GaMg2 (P-62m, no. 189), Ca_{Mg} (13-fold site), 1/18 substitution by GGA-PBEsol -> substitution energy -0.64 eV
Pt2SnSr5 (Fmmm, no. 69), Ag_{Pt}, 1/8 substitution by GGA-PBEsol -> substitution energy 1.30 eV
CuS4SbSn (Imma, no. 74), Pb_{Sb}, 1/4 substitution by r²SCAN -> substitution energy -0.31 eV
Ba3O5Si (I4/mcm, no. 140), Te_{Si}, 1/4 substitution by GGA-PBEsol -> substitution energy 6.93 eV